When a Zn atom (with a share of the trapped electrons; neighbours O at 1.96, 2.06 and 2.12 Å; nearest metal Ga at 2.55 Å; 1.65 Å from the defect) at an O vacancy (charge 0; the missing O was bonded to 2 In, 1 Ga and 1 Zn; nearest metals Ga at 1.4 Å, Zn at 1.6 Å, In at 2.5 Å, In at 2.9 Å and Ga at 3.1 Å) in amorphous InGaZnO4 of low density (5.53 g/cm³) is calculated with HSE06 ΔSCF on r2SCAN geometries (remark: not checked against measurements; a learned potential made the glass), the core-electron binding energy shift ΔCEBE of Zn 2p from the Zn mean in the defect-free film is -0.01 eV.